Formula & Space group & System & Functional & Result & experimental value \\
\hline
rhombohedral CrNaSe$_2$ & R$\bar{3}$m, #166 & - & GGA-PBE & a 3.778 Å; cell parameter along the c axis 20.48 Å; density ρ 4.584 g cm⁻³; nearest-neighbor distance averaged over all atoms 2.676 Å & a = 3.708 Å (α-NaFeO2 type, hexagonal axes) \\
rhombohedral Ti$_2$ZnCdO$_6$ & R3, #146 & -1% biaxial strain in the (0001) plane & GGA-PBEsol & a 5.109 Å; cell parameter along the c axis 14.36 Å; density ρ 5.669 g cm⁻³; nearest-neighbor distance averaged over all atoms 1.919 Å; shortest Zn nearest-neighbour distance 2.026 Å; longest Zn–neighbour distance in the first coordination sphere 2.230 Å & - \\
monoclinic AlIn$_3$N$_4$ & C2/m, #12 & +2% uniaxial strain along [001] & GGA-PBEsol & a 10.11 Å; length of lattice vector b 4.522 Å; cell parameter along the c axis 9.206 Å; density ρ 7.598 g cm⁻³; nearest-neighbor distance averaged over all atoms 2.170 Å; shortest Al nearest-neighbour distance 2.090 Å & - \\
AuBiTe2 & P3m1 & - & GGA-PBEsol & a 4.581 Å; cell parameter along the c axis 7.804 Å; density ρ 7.739 g cm⁻³; nearest-neighbor distance averaged over all atoms 2.802 Å & - \\
tetragonal V$_2$Be$_2$GeO$_7$ & P$\bar{4}$2$_1$m, #113 & - & PBE+U & a 7.383 Å; cell parameter along the c axis 4.719 Å & - \\
hexagonal diamond silicon & P6$_3$/mmc, #194 & +1.2% uniaxial strain along [1-100] & GGA-PBEsol & a 3.858 Å; cell parameter along the c axis 6.316 Å; density ρ 2.309 g cm⁻³; nearest-neighbor distance averaged over all atoms 2.352 Å; shortest Si nearest-neighbour distance 2.352 Å; longest Si–neighbour distance in the first coordination sphere 2.367 Å & unstrained Si (Fd-3m): density = 2.3 g/cm³ (bulk); unstrained Si (Si(IV), hexagonal hP4, P63/mmc): a = 3.8, c = 6.28 Å (293 K, metastable phase) \\
BaPbTi2O6 & Pmm2 & -3% biaxial strain in the (001) plane & GGA-PBEsol & a 3.815 Å; length of lattice vector b 7.615 Å; cell parameter along the c axis 4.481 Å; density ρ 6.840 g cm⁻³; nearest-neighbor distance averaged over all atoms 2.006 Å; shortest Ba nearest-neighbour distance 2.725 Å & - \\
orthorhombic MoIrO$_5$ & Amm2, #38 & +0.8% biaxial strain in the (001) plane & GGA-PBEsol & a 3.783 Å; length of lattice vector b 3.939 Å; cell parameter along the c axis 12.30 Å; density ρ 6.670 g cm⁻³; nearest-neighbor distance averaged over all atoms 1.893 Å; shortest O nearest-neighbour distance 1.776 Å & - \\
27R-SiC & R3m & - & GGA-PBEsol & a 3.078 Å; cell parameter along the c axis 68.00 Å; density ρ 3.221 g cm⁻³; nearest-neighbor distance averaged over all atoms 1.885 Å; shortest Si–X distance (X any atom) 1.884 Å & a = 3.08, c = 68 Å (27R), density = 3.21 g/cm³ (27R) \\
tetragonal GeSb$_2$Se$_4$ & I$\bar{4}$m2, #119 & - & GGA-PBEsol & a 5.649 Å; cell parameter along the c axis 11.14 Å; density ρ 5.903 g cm⁻³; nearest-neighbor distance averaged over all atoms 2.790 Å; shortest Sb nearest-neighbour distance 2.825 Å; longest Sb–neighbour distance in the first coordination sphere 2.853 Å & - \\
tetragonal Sn$_2$SrCaO$_6$ & P4/mmm, #123 & at 1.5 GPa & GGA-PBEsol & a 4.027 Å; cell parameter along the c axis 8.052 Å; density ρ 5.865 g cm⁻³; nearest-neighbor distance averaged over all atoms 2.175 Å; shortest Sr nearest-neighbour distance 2.847 Å; longest Sr–neighbour distance in the first coordination sphere 2.871 Å & - \\
Sc2O2Se & I4/mmm & at 5 GPa & GGA-PBEsol & a 3.539 Å; cell parameter along the c axis 11.01 Å; density ρ 4.837 g cm⁻³; nearest-neighbor distance averaged over all atoms 2.242 Å; shortest Sc nearest-neighbour distance 2.041 Å; longest Sc–neighbour distance in the first coordination sphere 2.041 Å & - \\
orthorhombic AlInSc$_2$N$_4$ & Pmmm, #47 & +1.5% biaxial strain in the (001) plane & GGA-PBE & a 3.177 Å; length of lattice vector b 4.580 Å; cell parameter along the c axis 6.293 Å; density ρ 5.219 g cm⁻³; nearest-neighbor distance averaged over all atoms 2.187 Å; shortest N nearest-neighbour distance 2.110 Å & - \\
orthorhombic Ni$_5$Pt & Pmmm, #47 & - & GGA-PBE & a 2.600 Å; length of lattice vector b 3.536 Å; cell parameter along the c axis 7.702 Å; density ρ 11.46 g cm⁻³; nearest-neighbor distance averaged over all atoms 2.474 Å; shortest Pt nearest-neighbour distance 2.600 Å & - \\
TiTaNbCo9 & Amm2 & - & GGA-PBE & a 3.620 Å; length of lattice vector b 5.122 Å; cell parameter along the c axis 15.37 Å; density ρ 9.933 g cm⁻³; nearest-neighbor distance averaged over all atoms 2.540 Å; shortest Co nearest-neighbour distance 2.519 Å & - \\
InGa3P4 & R3m & -3% biaxial strain in the (0001) plane & GGA-PBEsol & a 3.801 Å; cell parameter along the c axis 39.15 Å; density ρ 4.555 g cm⁻³; nearest-neighbor distance averaged over all atoms 2.350 Å; shortest Ga nearest-neighbour distance 2.332 Å; longest Ga–neighbour distance in the first coordination sphere 2.349 Å & - \\